{"compound": "an O vacancy in amorphous InGaZnO4 of low density (4.75 g/cm³)", "system": "168-atom sample no. 1", "method": "HISS + transition-state theory with r2SCAN prefactors", "remark": "a learned potential made the glass; not checked against measurements", "diffusion activation energy of the defect (charge state +2, 100–400 °C) [eV]": 1.63, "log10 of the diffusion pre-exponential factor D_0 in cm²/s, charge state +2, 100 to 400 °C": -1.9}